First-principles data

Q: What does HISS give for C on O's site near the interface of amorphous Al2O3 on amorphous InGaZnO4 (6.3 Å into the amorphous InGaZnO4 from interface 2) (remark: one site in one model; shallow levels aren't counted; includes a wider rearrangement of the stack; a lower state of another sort isn't counted)?
A: The stable charge q between the valence and conduction band edges of a-InGaZnO₄ is 6 e.

Task: estimate the DFT-HSE06 result for (C_O + H) near the a-SiO₂/a-InGaZnO₄ interface (model 2) (d_int = 1.9 Å (in a-InGaZnO₄, from interface #1)) (remark: one site in one model; shallow levels aren't counted; the passivant doesn't stay bonded at the defect; includes a wider rearrangement of the stack; its depth differs with its charge).
Answer: stable charge q between the valence and conduction band edges of a-InGaZnO₄ 7 e